Calculated properties

According to LDA, Br(Te) (3-fold site) in Chevrel-phase Mo3Te4 (on 1 of 16 sublattice sites) (remark: doubtful: it includes the strain energy of another functional's geometry) has a substitution energy of -1.20 eV. According to SevenNet-l3i5 (machine-learned potential), Pb substituting for La in MgLa2GeO6 in R-3 (1 in 6) has a substitution energy of 6.97 eV. According to LDA, Ga(Zn) (next to 4 Ta and 8 Zn) in TaZn3 in P4/mmm (on 1 of 24 sublattice sites) (remark: doubtful: it includes the strain energy of another functional's geometry) has a substitution energy of 0.25 eV. At the optPBE-vdW level, Hf(Y) in YPdZn in P31m (on 1 of 9 sublattice sites) shows a substitution energy of 0.91 eV. At the r²SCAN level, Ga substituting for Cd in chalcopyrite CdSnP2 in I-42d (1 in 8) shows a substitution energy of 0.44 eV. At the HSE06 level, Se substituting for Sb (site 3 of 4) in Ga8As3Sb5 in Amm2 (1 in 10) (remark: doubtful) shows a substitution energy of 0.14 eV. According to r²SCAN, Sc(Pt) in orthorhombic PtSi (on 1 of 16 sublattice sites) has a substitution energy of 0.55 eV. At the SevenNet-0+D3(BJ) (machine-learned potential) level, Sn(P) (next to 4 Al) in GaAl5N3P3 in P3m1 (on 1 of 12 sublattice sites) shows a substitution energy of 1.94 eV.